crystal & symmetry & theory & remark & mixing enthalpy with respect to Imma PtAgPb and Imma PtAgMg [meV/atom] \\
\hline
Pb3MgAg4Pt4 & Pmm2 & MACE-MPA-0 (machine-learned potential) & doubtful: the cell and its end members may not have kept one structure & 4.767 \\